{"compound": "monoclinic ZrO2", "system": "Os_Zr defect, charge 0, spin 1, about C1 symmetry, nucleus: Zr with 7 O at 2.05 to 2.26 Å, 3.19 Å from the atom with the most spin", "method": "r2SCAN on HSE06 geometries", "remark": "hardly checked against measurements for such a metal; the isotropic part lacks core polarization; in a test radical the isotropic part was over 25% off the all-electron value", "axial hyperfine parameter b of ⁹¹Zr (defined by A∥ = a + 2b) [MHz]": -0.78}